Computed values

crystal  symmetry  case  method  result
ZnSiO3  Pnc2  -  PBEsol  calculated widest DOS gap near the Fermi level EF 2.767 eV; calculated highest occupied to lowest unoccupied eigenvalue gap 2.767 eV
Ta3Nb2Fe  Cmmm  neutral antisite Ta on the Nb sublattice, 24 atoms/cell  HSE06  density of electronic states g(E) within roughly 0.4 eV on either side of the Fermi level 0.908 states/eV per atom; spin polarization around the Fermi energy 4.51 %; largest local magnetic moment (spin contribution) 2.872 Bohr magnetons
ordered Rb0.5K0.5AgTe  P-3m1  Mn on the Ag site, 1 of 8 replaced  revPBE0  calculated widest DOS gap near the Fermi level EF 0.881 eV; net magnetic moment of the simulation cell (spin only) 4.005 Bohr magnetons; largest local magnetic moment (spin contribution) 4.005 Bohr magnetons
Sc3Te2S2  C2/m  -  r2SCAN  cell parameter a 12.68 angstrom; b-axis length 3.809 angstrom; lattice constant c 6.980 angstrom; density 4.523 g/cm^3; average distance from each atom to its closest neighbor 2.698 angstrom; β (conventional cell) 98.26 degrees